Computed values

HSE06//r2SCAN+rVV10 gives the reaction HBr(g) → HBr(surface, split or whole) on rearranged form of bare monoclinic HfO2(001), after adsorbing 11.4 HBr per nm² (1.05 nm² cell) (remark: not checked against measurements; a rebuilt layer, which a real surface needn't reach) an integral reaction energy at this coverage, averaged from zero coverage of -0.97 eV and an average reaction energy from 8.5 per nm² to this coverage of -0.53 eV.

DFT-HSE06 predicts that an O atom (bonded to 2 Si at 1.56 to 1.68 Å with an angle of 121°; 1.6 Å from the defect's centre; 4.3 Å into the amorphous SiO2 from the interface) at a Si dangling bond (backed by three O) (charge +1; 4.5 Å into the amorphous SiO2 from the interface) in a stack of (111)Si/SiO2 structure (remark: one small model of the interface) has a q_O (IAO, ground state) of -0.86 e.

RPBE on rescaled r2SCAN geometries gives an isolated [100] nanowire with a diameter of 1.5 nm, made of orthorhombic NiSi (Pnma, orthorhombic) (76 atoms per unit cell, composition Ni38Si38, T = 300 K, transport along the wire axis) (remark: not checked against measurements; the k-mesh may miscount a channel) a Sharvin conductance at a Fermi-level offset of -0.2 eV of 7.93 G₀, a Sharvin conductance at a Fermi-level offset of -0.1 eV of 8.50 G₀, a Sharvin conductance at a Fermi-level offset of +0.1 eV of 8.73 G₀ and a Sharvin conductance at a Fermi-level offset of +0.2 eV of 8.00 G₀.

DFT-r2SCAN predicts that H_O (one H on an O site) in amorphous In-Ga-Zn oxide with In:Ga:Zn = 1:4:1 (q = -1, d(H–Ga) = 1.54 Å, d_min(H···O) = 2.31 Å) (remark: a learned potential made the glass; this method's wavenumbers just missed their lab check) has an ω_max of H (harmonic) of 2032 cm-1 and a Bader charge of H of -0.42 e.

r2SCAN+rVV10 gives the reaction Ru(tmm)(CO)3 → Ru(tmm)(CO)2* + CO (Ru(tmm)(CO)3 = tricarbonyl(trimethylenemethane)ruthenium) on β-Si3N4(0001) with 6.0 OH/nm² and 6.0 NH/nm² (1.50 nm² of surface per supercell) (remark: the slab has a lower form) a length of the Ru-O bond created by the reaction, measured in the product of 2.23 Å.

r2SCAN+rVV10 gives a C atom (in a molecule with no bond to the surface; bonded to 2 C and N) of intact adsorbed aniline on hydroxylated α-cristobalite SiO2(101) (single silanols, 4.9 OH/nm²) (θ = 0.61 nm⁻²) a bond distance R(C–C) of 1.40 Å, a bond distance R(C–N) of 1.40 Å and a vertical distance above the highest heavy atom of the adsorbate-free surface of 1.9 Å.

transition-state theory on HSE06-D3(BJ)//r2SCAN+rVV10 gives the etch step (*Si)3Si• + CF4(g) → (*Si)3SiF + CF3(g) (the dangling bond taking F from CF4) on Si(111) with one F on each top Si atom (periodic surface cell, 1.15 nm² in area) (remark: this method missed its lab check on barriers; semilocal DFT tends to lower or remove radicals' barriers) a lg(r/s⁻¹) per free surface site at 25 °C, starting from the gas at a pressure of 1 Torr of -18.8, a lg(r/s⁻¹) per free surface site at 250 °C, starting from the gas at a pressure of 1 Torr of -9.2, a lg(r/s⁻¹) per free surface site at 600 °C, starting from the gas at a pressure of 1 Torr of -3.9 and a log10 of the unimolecular rate constant in s⁻¹ at 25 °C, adsorbed state to transition state of -10.3.

r2SCAN+rVV10 predicts that a 3-atom Ag cluster on monolayer MoS2 (lowest flat-lying form) has a minimum Ag–Ag distance within the cluster of 2.62 Å, a d_min to surface S of 2.58 Å, a cluster net charge from Bader analysis of 0.53 e, a total Hirshfeld spin moment of the cluster of 0.3 μB and a cluster/support interaction energy with the isolated cluster kept at its adsorbed geometry (positive for attraction) of 1.65 eV.

r2SCAN+rVV10 predicts that the etch reaction YF3(s) + 3 HNMe2(g) → Y(NMe2)3(g) + 3 HF(g) of solid YF3 (Pnma) has an overall reaction energy, normalized per atom removed of 9.18 eV.

r2SCAN+rVV10 predicts that gaseous AlF(NMe2)2 has a dimerisation energy per dimer, negative if bound of -2.74 eV.

ωB97M-V/SMD//B3LYP-D4 with no outer waters predicts that the aqueous conversion of [Co(C3H6NO2)(H2O)4]⁺ (octahedral, quartet, ligand bound by 1 amine N and 1 carboxyl O) to [Co(C3H7NO2)(OH)(H2O)4]⁺ (octahedral, quartet, ligand bound by 1 carboxyl O, protonated at amine N) (balanced by liquid water; ligand, in any protonation state: β-alaninate) (remark: not checked against measurements) has a ΔG° at 25 °C of 32.7 kJ/mol.

CCSD(T)//ωB97X-D3(BJ) predicts that the gas-phase dissociative electron attachment e⁻ + MgH(NHMe) → Mg(NHMe) + H⁻ (remark: not checked against measurements) has a 0 K thermochemical threshold energy of 2.26 eV.